Computed values

* Zn (P63/mmc, #194): r2SCAN meta-GGA calculated bandgap energy 0.0 eV [observed: Zn (phase not stated): band gap = 0 eV (a metal, no gap)]
* BaCaLa2Ir (P4/mmm, #123): r2SCAN meta-GGA real relative permittivity (n² − k²) at 633 nm -0.96, imaginary permittivity ε″ at 633 nm 16
* ordered HgBr0.5Cl0.5 (I4mm, #107): r²SCAN+rVV10 per-atom electron population of the occupied Hg(5d) states 9.9, band center ε_5d − E_VBM of occupied Hg states -5.49 eV, per-atom electron population of the occupied Br(4p) states 5.6, band center ε_4p − E_VBM of occupied Br states -1.99 eV, per-atom electron population of the occupied Cl(3p) states 5.7, band center ε_3p − E_VBM of occupied Cl states -2.20 eV
* Ca3Zn(SeO3)4 (I41/a, #88): r2SCAN meta-GGA valence-band separation Ev1 − Ev2 0.00 eV
* Ti2VSe4 (C2/m): HSE06 hybrid DFT calculated bandgap energy 0.9 eV
* FeP2O7 (C2/m, #12): r²SCAN+U convex hull distance ΔE_hull 127 meV per atom, crystallographic density Dx 3.04 g/cm³
* Na4CuTeO6 (C2/c, #15): r²SCAN+U convex hull distance ΔE_hull 0.0 meV per atom, crystallographic density Dx 4.46 g/cm³, formation energy with SOC -1.631 eV per atom
* BiTiNbO6 (P1): GW (G₀W₀@r²SCAN) calculated bandgap energy 4.1 eV
* CaPt2GaGe (P4/nmm, #129): r2SCAN meta-GGA unscreened plasma energy of the conduction electrons 4.93 eV, lowest principal unscreened plasma frequency 3.66 eV, lowest plasmon energy 14.50 eV, −ε′/ε″ (633 nm) 0.87, fraction of incident sunlight absorbed by an opaque specimen 34 %, VLT (10 nm film) 40 %
* C6H5O3N (P21, #4): r²SCAN+rVV10 average volume of carbon atoms by Bader partitioning 8.4 Å^3, average volume of hydrogen atoms by Bader partitioning 4.3 Å^3, average volume of oxygen atoms by Bader partitioning 17.2 Å^3, average volume of nitrogen atoms by Bader partitioning 12.7 Å^3
* Ba3CaGe2O8 (P-3m1, #164): r2SCAN meta-GGA valence-band separation Ev1 − Ev2 0.00 eV
* K2CeU2S6 (C2/m, #12): r²SCAN+rVV10 per-atom electron population of the occupied K(3p) states 6.0, potassium 3p band centre (filled states only, Fermi level at zero) -14.73 eV, per-atom electron population of the occupied Ce(5d) states 1.7, per-atom electron population of the occupied Ce(4f) states 1.2, cerium 4f band centre (filled states only, Fermi level at zero) -0.44 eV, per-atom electron population of the occupied U(6d) states 2.1